Within r2SCAN+rVV10, melt-quenched amorphous silicon boron oxynitride (Si$_{0.8}$B$_{0.2}$O$_{0.391}$N$_{1.006}$) (remark: a learned potential made the glass) is found to have a density of 2.78 g/cm³.
melt-quenched amorphous Ba$_{0.37}$Zr$_{0.32}$La$_{0.31}$O$_{1.48}$ was studied in r2SCAN+rVV10 (remark: a learned potential made the glass), where its density equals 5.594 g/cm³, its Young's modulus equals 66.848 GPa, its mean coordination of the cations equals 6.250, its mean bond length equals 2.465 Å and its formation energy equals -3.473 eV/atom.
Within r2SCAN+rVV10, melt-quenched amorphous Zr$_{0.67}$Ti$_{0.33}$O$_x$ (remark: a learned potential made the glass) is found to have a density of 5.03 g/cm³.
Within r2SCAN+rVV10, melt-quenched amorphous GaInZnO$_x$ (Ga:In:Zn = 52:39:9) (remark: a learned potential made the glass) is found to have a density of 6.003 g/cm³, a Young's modulus of 108.890 GPa, a mean coordination of the cations of 5.004, a mean bond length of 2.018 Å and a formation energy of -1.877 eV/atom.